Computed values

Task: estimate the r2SCAN+U+rVV10 result for Bi2MnFeO6 (space group Pm).
Answer: magnetic moment 0.00 μB/atom

Task: estimate the DFT (r2SCAN) result for AgMgO2 (space group P42/mmc).
Answer: calculated direct band gap 0.55 eV

Task: estimate the hybrid DFT (HSE06) result for ordered In0.2Al0.8P (space group I-4).
Answer: calculated direct band gap 2.78 eV

Q: What does DFT (r2SCAN) give for NaMg2NiH5 (space group I4/mcm)?
A: The formation energy per atom is -0.20 eV per atom.